Calculated properties

compound	symmetry	functional	longitudinal speed of sound [km/s]	transverse speed of sound [km/s]	Debye temperature [K]	experiment
Au	-	RPBE	2.84	0.952	121	longitudinal speed of sound = 3240 m/s, or 3.24 km/s (293 K, hard drawn), transverse speed of sound = 1200 m/s, or 1.2 km/s (293 K, hard-drawn), Debye temperature = 162 K (calorimetric, limit T to 0 K)
hcp Tc	P63/mmc	vdW-DF2	6.18	3.31	441	longitudinal speed of sound = 6220 m/s (hcp, polycrystal, 298 K), transverse speed of sound = 3270 m/s, or 3.27 km/s (hcp, polycrystal, 298 K), Debye temperature = 411 K (A3)